Calculated properties

compound & system & functional & remark & activation barrier from the adsorbed reactant [eV] \\
\hline
reaction chain-C6* → CCCCC* + C* on Al-terminated γ-TiAl(110) & chain-C6: a chain of bare carbon atoms & r2SCAN+rVV10//rev-vdW-DF2 & the same calculation in rev-vdW-DF2 missed its lab check; the surface itself rearranges; a much lower path may exist; the slab's lower magnetic state isn't used & 1.57 \\